Simulation summary

| formula | space group | theory | electronic density of states near the Fermi level (within about 0.4 eV) [states/eV per atom] |
|---|---|---|---|
| Zn₁₅Ir | #187 | HSE06 | 0.198 |